Calculated properties

DD-r2SCAN run on beta-Ga2O3 (C2/m), N on O's site next to a vacancy of Ga, on the Ga site with 4 O neighbours at a mean 1.84 Å and the O site with 3 Ga neighbours at a mean 1.87 Å, net spin 1 μB at charge -1 and 0 μB at charge -2, in a metastable form at charge -2 (remark: one charge is never the lowest (negative U)) finished: E(-/2-) - E_VBM = 4.70 eV, E_CBM - E(-/2-) = 0.84 eV
rev-vdW-DF2 run on Nb_Pd in a penta-PdSe2 single layer without substrate (remark: such values missed their lab check) finished: E(+/0) - E_VBM = 0.18 eV, E_CBM - E(+/0) = 1.21 eV, (+1/0) transition level referenced to vacuum = -5.42 eV
HSEsol run on 4H-SiC (P63mc), Be on Si's site next to Sc on Si's site, in its lowest form at each charge (remark: not checked against measurements) finished: E(0/-) - E_VBM = 0.41 eV, shift per unit pressure of the (0/-1) defect level measured from the valence band edge, ET − EV = -20 meV/GPa, pressure coefficient of the depth of the (0/-1) charge transition level below the conduction band edge = 22 meV/GPa
HISS run on rutile titanium dioxide (P42/mnm), Mg_Ti, total spin moment of 1 μB in the -1 charge state and 0 μB in the -2 charge state (remark: one charge is never the lowest (negative U); depends on the cell's size; the host itself traps this carrier about as well; this method missed its lab check) finished: E(-/2-) - E_VBM = 0.87 eV, E_CBM - E(-/2-) = 3.29 eV